DFT results

crystal, space group, system, functional, result
NbMoN2, "P3m1, #156", "[1-100], [0001] shear strain component = +2.25%", r²SCAN, mean distance to the nearest neighbour 2.165 Å; shortest distance from Nb to its first shell of neighbours 2.180 Å; longest distance from Nb to its first shell of neighbours 2.293 Å
VO2, "P42/mnm, #136", cell parameters taken from NbO2, PBE, mean distance to the nearest neighbour 1.944 Å; mean distance from the V site to its 6 nearest neighbours 2.037 Å